Simulation summary

When an In atom (bonded to 5 O at 2.08 to 2.18 Å) in a-InGaZnO4 (cooling rate 270 K/ps) (quenched sample no. 5, free of defects) is calculated with LAK on r²SCAN geometries (remark: such values missed their lab check, which had only other elements; a learned potential made the glass), the ¹¹⁵In quadrupolar coupling constant C_Q is 218 MHz.